Task: estimate the r2SCAN+rVV10 with HSE06 band edges result for a beryllium oxide (10-10)/tin monoxide (001) heterostructure.
Answer: ΔE_v (BeO relative to SnO) -3.97 eV and ΔE_c (BeO relative to SnO) 5.39 eV

Task: estimate the r2SCAN with HSE06 band edges result for C49-TiSi2 on Si(111), with segregated Cl (remark: this method failed its lab check).
Answer: φ_Bn 0.41 eV and φ_Bp 0.71 eV

Q: What does r2SCAN+rVV10 give for the copper(100)/nickel germanide (001) interface?
A: The work of separation (WoS) is 2.74 J/m², the shortest interfacial contact distance is 2.29 Å and the contact potential difference V_CPD is 0.04 eV.

Q: What does r²SCAN give for Zr₅Si₃ on silicon(111), with Mg segregated at the interface?
A: The interface energy is 0.80 J/m².

Task: estimate the r2SCAN+rVV10 result for the interface between CuZn(110) and gallium oxide (01−12) (corundum type) (remark: this method failed a lab check: a work of adhesion's change between two substrates).
Answer: interfacial cleavage energy 1.36 J/m², work of adhesion W_ad (at most 2γ_metal) 1.36 J/m² and contact angle θ 99 degrees

Task: estimate the r2SCAN+rVV10 with HSE06 band edges result for a strontium sulfide (100)/Sr₃P₄(010) heterostructure.
Answer: ΔE_v (SrS relative to Sr₃P₄) -1.34 eV and ΔE_c (SrS relative to Sr₃P₄) 0.57 eV

Q: What does r²SCAN give for crystalline AuCu on a zirconia substrate (remark: a learned potential made the glass)?
A: The work function of the separated electrode is 4.887 eV and the rigid work of separation is 0.911 J/m².

Q: What does r2SCAN+rVV10 with dielectric-dependent hybrid r2SCAN band edges give for an InGaSb₂(100) [zincblende (110)]/indium arsenide (110) heterostructure (remark: not checked against measurements)?
A: The ΔE_v (InGaSb₂ relative to InAs) is 0.70 eV and the ΔE_c (InGaSb₂ relative to InAs) is 0.46 eV.